DFT results

crystal & symmetry & functional & result \\
\hline
TlAgF2 & Pnma & DFT-HSE06 & calculated E_g^dir 3.20 eV \\
CsRb5BaBi4Zr4O18 & P2/m & DFT-r2SCAN & formation energy from the elements -2.39 eV atom⁻¹ \\
Fe2GaV3O12 & P-1 & r²SCAN+U & shear modulus G 45 GPa; Young's modulus 116 GPa \\
LaY(BO3)2 & R-3 & DFT-r2SCAN & total magnetic moment per atom 0.00 μB/atom \\